DFT results

According to harmonic transition-state theory on RPBE//rev-vdW-DF2, the reaction Ir(C2H4)2(acac)* → Ir(CH3C(O)CC(CH3)O)(C2H4)2* + H* on Ir(211) precovered with 7.7 O per nm² (1.82 nm² cell, acac: acetylacetonate) (remark: may be too fast, as any rise to the separated fragments isn't counted) has a log10 γ (reaction probability per gas-phase collision with the surface, no blocking by the layer, 300 °C) of -28.8.

At the harmonic transition-state theory on RPBE//rev-vdW-DF2 level, O2(ad) → 2 O(ad) on the dmbd-precovered Ru(10-15) surface, 1.2 dmbd per nm² (1.69 nm² cell, dmbd: 2,3-dimethylbutadiene) (remark: any barrier to entering the layer is left out) shows a log10 γ (reaction probability per gas-phase collision with the surface, no blocking by the layer, 300 °C) of 0.0.

At the harmonic transition-state theory on RPBE//rev-vdW-DF2 level, N2H4* dissociation to 2 NH2* on the Rh(111) surface covered with 3.0 PF3 per nm² (supercell area of 1.01 nm²) (remark: any barrier to entering the layer is left out) shows a log10 γ (reaction probability per gas-phase collision with the surface, no blocking by the layer, 300 °C) of -1.5.

According to harmonic transition-state theory on rev-vdW-DF2, the dissociation of adsorbed CH3CH2OH into adsorbed CH3CH2O and H on Mo(110) with 2.3 preadsorbed Cp ligands per nm² (supercell area of 1.75 nm²) (remark: this method missed its lab check on clean surfaces' barriers; any barrier to entering the layer is left out) has a log10 γ (reaction probability per gas-phase collision with the surface, no blocking by the layer, 300 °C) of 0.0.